According to AM05+U, PbZn3Se3Te (space group Pmm2) has a theoretical smallest direct gap of 1.256 eV.
At the GGA-PBEsol level, tetragonal CuAu₃Mn₂ (space group No. 123) shows a density of states within about 0.4 eV of the Fermi level of 0.531 states/eV per atom, a shear modulus (Hill average) of 46.30 GPa, a Young's modulus (Hill average) of 125.9 GPa, a highest zone-centre vibration of the computed cell of 214.0 cm⁻¹, a largest spin moment on one atom of 3.801 μB and a Poisson's ratio (Hill average) of 0.359.